DFT results

With PBEsol, we obtain for AsBa₂S₆Sc (#225) a computed E_g of 0.0 eV. Calculations on NbP₂Sc (#166) (in the ScZrP₂ lattice) with LDA yield a DOS within ~0.2 eV of E_F of 0.452 states/eV per atom and an average Fermi velocity of 4.249 10⁵ m/s. Calculations on SrCa2SnO (P4/mmm) with MACE-MPA-0 (machine-learned potential) yield a cell volume per atom of 24 Å3/atom. Calculations on CuI₅Na₄ (#71) with HSE06 yield a computed smallest direct gap of 3.174 eV. With PBEsol, we obtain for CdHgS₇Zn₅ (#160) (remark: without LO-TO splitting) a maximum zone-center phonon frequency (no LO-TO splitting) of 342 cm⁻¹. Calculations on Sr6S5Se (C2/m) (+1.5% biaxial strain in the (001) plane) with MACE-MPA-0 (machine-learned potential) (remark: without LO-TO splitting) yield a maximum zone-center phonon frequency (no LO-TO splitting) of 212 cm⁻¹. With HSE12s+SOC, we obtain for HfNbO₈SrV (#8) an electron band mass of 1.25 m_e. Calculations on S₄Se₆Sn₄Ti (#156) with PET-OMAD-S+D3(BJ) (machine-learned potential) yield a bulk elastic modulus of 45 GPa. Calculations on CaGe (Cmcm) (+3% biaxial strain in the (001) plane) with LDA yield a DOS within ~0.2 eV of E_F of 0.466 states/eV per atom, a strain energy of 14.29 meV per atom and an average in-plane normal stress (+ tensile, − compressive) of 3.084 GPa. With OFR2, we obtain for AlGa₂N₄Sc (#166) a cell volume per atom of 10 Å3/atom. With vdW-DF-cx, we obtain for Fe5Ir (C2/m) a total magnetic moment per atom of 2.1 μB per atom. With PET-MAD-S 1.6 (machine-learned potential), we obtain for HfP₂ScTi₂ (#107) a cell volume per atom of 16 Å3/atom. With PBEsol, we obtain for RbScTe₂ (#166) (+1% [1-100] uniaxial strain, lateral dimensions fixed) (remark: doubtful) a static k value of 16. Calculations on Ag3Al5 (P4mm) with PBEsol yield a cell volume per atom of 16 Å3/atom. Calculations on CsPbAlCl6 (P312) with MACE-MPA-0+D3(BJ) (machine-learned potential) yield a lowest Γ-point phonon frequency excluding acoustic modes (imaginary reported as negative) of -37.45 cm⁻¹. With r²SCAN+D3(BJ), we obtain for SnTe₆Ti₂ (#162) a crystallographic density D_x of 6.205 g/cm³, a mean nearest-neighbour (NN) spacing of 2.798 Å, a cell length a of 6.850 Å, a c-axis lattice parameter of 6.453 Å and a mean distance d_avg of the 6 nearest atoms from the Sn site of 2.969 Å.